First-principles data

Calculations on V₅Mn₇O₁₆ [#14] with HSE06 hybrid DFT yield a calculated smallest direct gap of 1.76 eV.

Calculations on Al₃Cu₂PdZrSc₂ [#38] with r2SCAN meta-GGA yield a ρλ product along the least favorable axis of 18.6 ×10⁻¹⁶ Ω m².